Within r2SCAN+rVV10, SrPd3P16F48 (space group F-43m) is found to have a mass per unit volume of 2.49 g/cm^3. Within r2SCAN, RbMo3S3 (space group P6_3/m) is found to have a ΔHf of -1.0 eV per atom. Within r2SCAN, Ag13Ga5 (space group Pm) is found to have a ΔHf of 0.0 eV per atom. Within r2SCAN, Pd12Au3Sb (space group P4/mmm) is found to have a volume per atom of 16 Å³ per atom. Within revTPSS, interstitial H in MnP-type NiSi (space group Pnma) is found to have a binding energy of a single interstitial H atom of -1.17 eV, a volume change on inserting one H atom of 4.2 Å3 and a net spin moment change of the simulation cell after inserting one hydrogen atom of 0.00 Bohr magnetons. A (110)-oriented surface of TiTa4Nb4 (space group I4/mmm) was studied in the study of adsorption in HSE06+D4 (starting from r2SCAN's structures), where its adsorption energy of hydrogen from HSE06 with the D4 dispersion correction equals -1.18 eV. TbMn4Si2 (space group P4_2/mnm) was studied in r2SCAN, where its volume per atom equals 16 Å³ per atom. Within r2SCAN, VSiAs (space group P4/nmm) is found to have a calculated band gap of 0.0 eV. Within r2SCAN, InPF6 (space group R-3m) is found to have a bulk modulus K of 17 GPa. Within r2SCAN+U, FeTiO3 (space group Cc) is found to have a net magnetic moment μ of 0.0 μ_B/atom. Sr3SnO5 (space group I4/mcm) was studied in r2SCAN+rVV10, where its bulk modulus K equals 79 GPa. Within r2SCAN, Ni2PtB (space group Pnma) is found to have a net magnetic moment μ of 0.0 μ_B/atom. LiHf2N3 (space group Cmcm) was studied in HSE06, where its calculated min. direct gap equals 1.54 eV and its calculated fundamental gap including spin–orbit effects equals 1.52 eV. A neutral O vacancy in LiNiSbO4 (space group Imma) (O-rich) was studied in r2SCAN+U, where its formation energy E_f equals 3.5 eV. Within HSE06, KCuO2 (space group Cmcm) is found to have a calculated band gap of 3.0 eV. Hf3C2O (space group C2/m) was studied in PBEsol, where its net magnetic moment μ equals 0.0 μ_B/atom.